* 4H-SiC in P63mc, Sc on Si's site next to vanadium (V, which isn't a vacancy) on Si's site, 4H polytype, charge -1, spin 1/2, on the quasi-cubic site of Si and the quasi-cubic site of Si, about C1 symmetry, nucleus: Si with 4 C at 1.83 to 1.91 Å, 3.09 Å from the atom with the most spin: PBEsol on HSE06 geometries (remark: the isotropic part lacks core polarization) A_iso(²⁹Si) -46.2 MHz, b(²⁹Si) (A∥ = a + 2b) -1.55 MHz
* bare Ge(100) with asymmetric dimers in a p(2×2) arrangement, reaction TiCl3* → TiCl2* + Cl* (further dissociation; following TiCl4 → TiCl3* + Cl*; the grafted Ti is bonded to two Ge of the surface), 1.28 nm² surface cell: HSE06-D3(BJ)//r2SCAN+rVV10 (remark: not checked against measurements; a spin crossing wasn't calculated; a state may be no true minimum) E_a,rev 0.69 eV
* C_i in an m-HfO2(010) stack between TiN(001) electrodes with 3.7 O/nm² in excess, 9.4×10¹³ defects/cm² in the electrode's outermost atomic layer at interface 1: LAK (remark: one site in one model) net atomic charge of C from Bader analysis -0.71 e
* cubic Y2O3 in Ia-3, Zn substitutional on Y (Zn_Y), charge +1, spin 1, on the Y site with 6 O at a mean 2.28 Å, about C2 symmetry, nucleus: O with 4 Y at 2.24 to 2.38 Å, 2.8 Å from the atom with the most spin, mean of 2 alike: HSE06 (remark: a lower, rearranged state exists) ¹⁷O A-tensor eigenvalue of smallest magnitude -0.49 MHz, ¹⁷O HFC principal value A_ii (second largest in magnitude) -0.57 MHz, largest-magnitude principal value of the ¹⁷O hyperfine tensor -18.9 MHz, core correction A_1c to the ¹⁷O Fermi-contact hyperfine coupling 5.22 MHz
* bare Si0.5Ge0.5(100) in the p(2×2) buckled-dimer reconstruction, Al atom (in C4H10AlO; bonded to O and C, and to Ge of the surface) of reacted AlMe2(OiPr) (split into C4H10AlO (on Ge and Si) and CH3 (on Si)), θ = 0.82 nm⁻²: r2SCAN ΔSCF on r2SCAN+rVV10 geometries (remark: not checked against measurements; one random arrangement of the alloy; other products may be lower) Al 2p3/2 core-level shift relative to Al bonded to O and 2 C in gas-phase AlMe2(OiPr) -0.31 eV, initial-state part of the Al 2p3/2 shift (relative to Al bonded to O and 2 C in gaseous AlMe2(OiPr)) 2.44 eV, final-state (screening) contribution to the Al 2p3/2 core-level binding-energy shift relative to Al bonded to O and 2 C in gaseous AlMe2(OiPr) -2.75 eV
* a shorted capacitor of polar (Pca21) Hf0.5Zr0.5O2 (001) between O-ended IrO2(100) electrodes, 8 cation planes thick, ordered alloy, rutile IrO2 strained to fit the film, abrupt single-domain model, polarization counted from cubic fluorite, with 1 O added for each outermost cation at its top interface, polarized away from the top interface: PBEsol on r2SCAN+rVV10 geometries (remark: not checked against measurements; the film became distorted at an interface; the reference film became distorted at an interface; includes any change in the interface's reconstruction) oxidation energy of the stoichiometric interface (relative to O2 at 0 K, uncorrected) 0.53 eV per O added
* adsorbate-free Pt(111), Hf atom (in C6H18HfN3; bonded to 3 N, and to 3 Pt of the surface) of the adsorbed product of the step Hf(NMe2)4 → Hf(NMe2)3* + NMe2*, θ = 0.94 nm⁻²: PBEsol ΔSCF on r2SCAN+rVV10 geometries (remark: not checked against measurements; the program warned about the relaxation's electronic state; the product may have lower forms; less sure for a transition metal in a compound) ΔBE(Hf 4f7/2) + Φ(adsorbate-free surface), relative to Hf coordinated to 4 N in gaseous Hf(NMe2)4 0.70 eV
* freestanding (100)-oriented Hf0.5Zr0.5O2 thin film 6 cation layers thick, cut from the ferroelectric orthorhombic Pca2_1 phase, pristine surfaces, after in-plane lattice relaxation, polar axis [001], Hf and Zr occupying alternate planes, areas and face polarity assigned from the unrelaxed cut: r2SCAN on r2SCAN+rVV10 geometries (remark: not checked against measurements; the film left that phase as it relaxed, and what it became depends on the search) slab energy in excess of the bulk crystal divided by the total area of both surfaces 1.059 J/m2
* ZrN(100) slab, initially bare, with F surface coverage of 9.5 atoms per square nanometre, removal of one surface atom as NF3(g), 0.84 nm² surface cell: RPBE//r2SCAN+rVV10 (remark: not checked against measurements; a rebuilt layer, which a real surface needn't reach; an upper bound; its electronic state is in doubt) removal energy at the easiest site found, with any ligands taken from the surface 14.40 eV
* outward diffusion of B at the Ru(10-11) surface, 1.5 B atoms/nm², from its most stable site 2.15 to 4.3 Å deep to that up to 2.15 Å deep: r2SCAN+rVV10 on rescaled rev-vdW-DF2 geometries (remark: not checked against measurements) overall ΔE‡ (no ZPE correction) 1.72 eV
* Mg(OH)–amidinate bond cleavage in gaseous Mg(OH)(Me-amd), releasing Me-amd, Me-amd: N,N'-dimethylacetamidinato: PBE0-D3(BJ)//ωB97X-D3(BJ) (remark: not checked against measurements) bond dissociation energy at 0 K 4.13 eV
* the aqueous cleavage of the Si-O bond of Si(OH)3-OSi(OH)3 (a cluster model of SiO2) by HF, no further explicit waters, etchant at 1 mol/L, associative path: r2SCAN-D4/SMD//B3LYP-D4 (remark: this method missed its lab check; the change with temperature is unreliable) log10 of the per-bond transition state theory rate in s⁻¹ at 80 °C in 1 M etchant -0.8